First-principles data

Compound, Symmetry, Case, Method, Result
Si3CGe2, C2221, "neutral Vac_Si center (next to 1 C), relative to the pure elements, supercell of 24 atoms", r²SCAN, energy of formation 2.5 eV
Ta3Cr, P4/mmm, "neutral B_i center, supercell size: 32 atoms", MN15-L, mean density of states in a window of roughly ±0.4 eV centred on EF 1.006 states/eV per atom
In5GaAs4Sb2, P3m1, "Si substituting for As (site 1 of 4), 1 in 12", r²SCAN, substitution energy 1.5 eV
Ba2MgAg2, P4/mbm, "neutral Vac_Mg center, supercell size: 30 atoms", r²SCAN, mean density of states in a window of roughly ±0.4 eV centred on EF 0.701 states/eV per atom